{"formula": "AlB₃N₄", "sg": "Imm2", "xc": "r2SCAN+D3(BJ)", "remark": "doubtful", "hole effective mass (harmonic mean over directions) [m_e]": 1.133}